formula  symmetry  functional  result
Fe2TeSe3  Pm  r2SCAN  magnetisation 0.001 T; spin polarisation at Fermi level -12 %
La6SnS5  C2/m  r2SCAN+rVV10  states at Fermi level with spin-orbit coupling 0.43 per eV per atom